Simulation summary

formula & symmetry & system & theory & remark & result \\
\hline
LuSeO3Cl & Pnma & (010) surface, 10.2 Å film & MACE-MPA-0 (machine-learned potential) & - & surface energy 0.41 J/m2 \\
awaruite (Ni$_{3}$Fe) & - & Hf dopant on a Fe site, 1/8 substitution & r2SCAN & - & density of states within about 0.4 eV of the Fermi level 0.573 states/eV per atom; spin polarisation near the Fermi level -54.52 %; net spin moment of the cell 37.79 μB; largest spin moment on one atom 3.297 μB \\
NbPd$_{3}$Zn$_{2}$ & P4/mmm & Ti dopant on a Nb site, 1/4 substitution & PET-OMAD-S (machine-learned potential) & - & substitution energy -0.45 eV \\
Zr5Ga2Sb & Fmmm & neutral Ga vacancy, 32-atom cell & r2SCAN & - & mean outward shift of the defect site's first shell of neighbours 0.020 Å; largest shift of a host atom 0.224 Å \\
BaZn$_{2}$Al & R$\bar{3}$m & (11$\bar{2}$0)-oriented surface, 8.8-Å-thick slab & PBEsol & - & work function 3.34 eV \\
Gd$_{2}$Pd$_{6}$In & P$\bar{3}$m1 & - & MACE-MPA-0 (machine-learned potential) & - & bulk modulus 95 GPa \\
CeAgPb & P6$_{3}$mc & (10$\bar{1}$0)-oriented surface, 4.2-Å-thick slab & PBEsol & - & net magnetic moment 0.42 μB/atom \\
Sr3PbO5 & P-43m & - & r2SCAN & - & mean electron effective mass 0.38 m_e \\
MoRh4 & C2/m & W substituting for Mo, 1 in 6 & HSE06 & - & substitution energy -0.15 eV \\
HfZrTa$_{2}$Se$_{8}$ & C2/m & isolated sheet, thickness of 2 layers & r2SCAN & - & work function 5.00 eV \\
Nb$_{3}$MoRu$_{2}$ & Cmmm & (100)-oriented surface, 8.9-Å-thick slab & r2SCAN-L & doubtful: it includes the strain energy of another functional's geometry & surface energy 2.38 J/m2 \\
Ni$_{5}$Ga$_{2}$Sb & I4/mmm & - & HSE06 & doubtful: it includes the strain energy of another functional's geometry & formation energy -0.30 eV/atom \\
YZrN2 & P4/mmm & - & r2SCAN & - & density of states within about 0.4 eV of the Fermi level 0.232 states/eV per atom \\
ScInN$_{2}$ & Pmmm & neutral interstitial Li, 24 atoms/cell & r2SCAN & - & largest shift of a host atom 0.256 Å \\
BaAl$_{2}$S$_{4}$ & P4/nbm & (100)-oriented surface, 11.5-Å-thick slab & HSE06 & - & mean distance to the nearest neighbour 2.398 Å; distance between the film's outermost nuclei 10.17 Å; shortest distance between two atoms 2.244 Å \\
Lu2Ni2Sn & P4/mbm & - & PBEsol & - & theoretical band gap 0.00 eV \\
CsC$_{2}$N$_{2}$I$_{3}$ & Pmmn & P dopant on a N site, 1/8 substitution & HSE06 & - & theoretical widest gap near the Fermi level 4.040 eV; theoretical gap between filled and empty levels 4.040 eV \\
Zr5Sn3Si & P63/mcm & As substituting for Sn, 1 in 12 & r2SCAN & - & density of states within about 0.4 eV of the Fermi level 0.518 states/eV per atom \\
MgMnNi2N & P4/mmm, No. 123 & - & PBEsol & - & net magnetic moment 0.35 μB/atom \\
RuSe$_{2}$ & Pa$\bar{3}$ & neutral vacancy on the Ru sublattice, 24-atom cell, Se-rich growth conditions & PBEsol & - & formation energy 1.21 eV \\
FePt$_{3}$Cu$_{2}$ & Cmmm & (010)-oriented surface, 11.7-Å-thick slab & PBEsol & - & surface energy 2.26 J/m2 \\
MnSe2O5 & C2/c & (001) surface, 7.6 Å film & r2SCAN+rVV10 & doubtful: it includes the strain energy of another functional's geometry & surface energy 0.37 J/m2 \\
ScTeSe4 & C2/m & sheet, 1 layer & HSE06+D3(BJ) & doubtful: it includes the strain energy of another functional's geometry & formation energy -0.55 eV/atom \\
Mg$_{2}$MnCl$_{6}$ & - & isolated sheet & PBEsol+SOC & - & largest spin moment on one atom 4.435 μB; largest orbital moment on one atom, in size 0.003 μB \\